First-principles data

## an isolated pair of neutral Si and Ga atoms, lowest electronic state found, relative to the separate atoms
scalar-relativistic CCSD(T) results
remark: not checked against measurements; less sure, as one determinant describes the pair poorly
E_int at R = 0.6 Å: 497.8 eV

## HCO* → CO* + H* on the Mo/N-terminated β-Mo₂N(001) surface
harmonic transition-state theory on r²SCAN+rVV10//rev-vdW-DF2 results
remark: the same calculation in rev-vdW-DF2 missed its lab check on barriers
log10(k1/s⁻¹), forward step, T = 200 °C: 10.7
log10(k1/s⁻¹), forward step, T = 300 °C: 11.2
log10(k1/s⁻¹), forward step, T = 400 °C: 11.5
common logarithm of the rate constant of the back reaction in s⁻¹ per site, at 300 °C and unit coverages: 8.5

## Ca and Si co-doped wurtzite Al₀.₆₇Sc₀.₃₃N (4.17% and 4.17% of cation sites, respectively), stress-free, one quasi-random Al28Sc16Si2Ca2N48 cell, single domain
DFT (LDA) results
remark: not checked against measurements
second-order elastic constant C11: 289 GPa
second-order elastic constant C12: 151 GPa
second-order elastic constant C13: 139 GPa
second-order elastic constant C33: 190 GPa
second-order elastic constant C44: 93 GPa

## amorphous SiOₓ with x = 1.5 (modelled as Si44O66), one H2 molecule, at one cell's bottleneck, in a ring of 7 Si and 7 O atoms, centred 2.29 Å from the nearest atom of the undisturbed glass, closest contact H to O 2.36 Å, at the transition state
r²SCAN+rVV10 results
remark: the glass is a bond-switching model
atoms-in-molecules (AIM) net molecular charge: 0.00 e
guest molecule bond length: 0.737 Å
maximum atomic displacement of the glass: 0.20 Å
strain energy E_strain of the host glass: 0.08 eV

## reaction CH₃C(CH₂)C(CH₃)CH₂O* + O* → CH₃C(CH₂)C(CH₃)CHO* + OH* on the Ru(101̄5) surface
harmonic transition-state theory on optB88-vdW//rev-vdW-DF2 results
remark: the same calculation in rev-vdW-DF2 missed its lab check on barriers
log10 k_fwd (s⁻¹ per site, unit coverages) at 200 °C: -5.4
log10 k_fwd (s⁻¹ per site, unit coverages) at 300 °C: -2.3
log10 k_fwd (s⁻¹ per site, unit coverages) at 400 °C: -0.1
common logarithm of the rate constant of the back reaction in s⁻¹ per site, at 300 °C and unit coverages: -5.8

## a-In–Ga–Zn–O with cation ratio In:Ga:Zn = 2:1:3, 90 O atoms, defect-free, quenched sample 2
DFT-r2SCAN results
remark: not checked against measurements; a learned potential made the glass
O 1s XPS binding energy shift from the all-O average (initial-state approximation, mean of the 6 sites bonded to 3 In and 1 Zn): -0.02 eV
average initial-state O 1s binding energy shift of the 5 atoms coordinated by 1 In, 1 Ga and 1 Zn relative to the overall O average: -0.15 eV
average initial-state O 1s binding energy shift of the 16 atoms coordinated by 1 In, 1 Ga and 2 Zn relative to the overall O average: 0.31 eV
O 1s XPS binding energy shift from the all-O average (initial-state approximation, mean of the 3 sites bonded to 1 In and 2 Zn): -0.39 eV
O 1s XPS binding energy shift from the all-O average (initial-state approximation, mean of the 14 sites bonded to 1 In and 3 Zn): -0.12 eV

## monoclinic HfO2 (space group P21/c), Si on Hf's site next to interstitial O, charge +1, spin 1/2, about C1 symmetry, nucleus: O with 1 O at 1.32 Å and 2 Hf at 2.20 to 2.53 Å, 1.32 Å from the atom with the most spin
DD-PBE0 on HSE06 geometries results
¹⁷O hyperfine coupling (Axx + Ayy + Azz)/3: -25.9 MHz
¹⁷O anisotropic HFCC A_aniso (A∥ = A_iso + 2A_aniso): -60.6 MHz
¹⁷O CQ: -15.1 MHz
spin density integrated over the atom's Voronoi cell: 0.335 electrons

## gas-phase dissociation GeCpCl3⁺ → GeCl3 + Cp⁺
ωB97M-V//ωB97X-D3(BJ) results
remark: not checked against measurements
ΔE_diss(0 K): 2.33 eV

## jacutingaite (Pt₂HgSe₃), r2SCAN structure
HSE06 + Boltzmann transport with a constant relaxation time results
remark: the same calculation in r2SCAN missed its lab check on Hall coefficients for a constant mean free path; this method found a gap on its coarse mesh, which may be false
low-field ordinary Hall constant at 295 K for a field applied along the a direction (positive if hole-like): -102 ×10⁻¹⁰ m³/C
ordinary weak-field Hall coefficient at 295 K with the field along the c axis (negative for electron-like carriers): -101 ×10⁻¹⁰ m³/C
directionally averaged low-field Hall coefficient R0 at T = 295 K: -102 ×10⁻¹⁰ m³/C

## zinc blende AlN with Zn on 12.5% of the cation sites and compensating vacancies on 4.17% of the N sites, stress-free, one quasi-random Al42Zn6N46 cell
DFT (LDA) results
remark: the same calculation in HSE06 missed its lab check
calculated electronic band gap (counting any defect levels): 1.0 eV

## a-In–Ga–Zn–O with cation ratio In:Ga:Zn = 3:1:2, O atom (bonded to 3 In and 1 Zn at 2.01 to 2.23 Å), defect-free, quenched sample 4
HSE06 on r²SCAN geometries results
remark: such values missed their lab check; a learned potential made the glass
¹⁷O quadrupolar coupling constant C_Q: -1.73 MHz

## alpha-quartz GeO₂, Ti at the Ge position
DFT-r2SCAN results
no. of unpaired e⁻ (charge +3): 1
no. of unpaired e⁻ (charge +2): 0.0
no. of unpaired e⁻ (charge +1): 1
no. of unpaired e⁻ (charge 0): 0.0

## a-In–Ga–Zn–O with cation ratio In:Ga:Zn = 5:1:6, O atom (neighbours Ga at 1.82 Å (which has 4 O), Zn at 1.90 Å (4 O), Zn at 1.95 Å (5 O)), defect-free, quenched sample 2, 1 eV broadening, energy scale calibrated to ZnO's measured peak
LAK with a full core hole on r²SCAN geometries results
remark: not checked against measurements; a learned potential made the glass
absolute height of the 1st of 3 peaks in the oxygen K-edge absorption spectrum: 0.93 Mb
O K-edge XAS intensity at the top of peak 2 of 3 (as a cross section): 0.77 Mb
O K-edge absorption cross section at the 3rd of 3 peaks: 0.79 Mb

## pristine TiN(100), (cyclopentadienyl)tris(dimethylamido)hafnium adsorbed, 1.16 nm² cell, gas at 10 Pa
transition-state theory on r²SCAN+rVV10 results
remark: not checked against measurements; crowded by its periodic images
log10 of the equilibrium fractional coverage by the intact molecule at 250 °C, ignoring reactions: -0.2

## dissociation of adsorbed CO into C and O adatoms on Ir(211) at an initial O coverage of 3.7 nm⁻², 1.09 nm² cell
rev-vdW-DF2 results
length of the breaking C-O bond in the transition state: 2.09 Å
imaginary frequency of the transition state (magnitude, rigid slab): 235 cm⁻¹
net Bader charge on the adsorbate in the activated complex: -1.02 e
ΔZPE‡ (forward): -0.07 eV

## InF₃(011̄2), reaction In(py)2* + 3 F* → In vacancy + InF3(py)2(g) (py = pyridine) at a top In atom (originally bonded to 6 F), 1.17 nm² cell
r²SCAN+rVV10 results
remark: not checked against measurements; a state may be metastable; crowded by its periodic images
E_des(etch product): 4.18 eV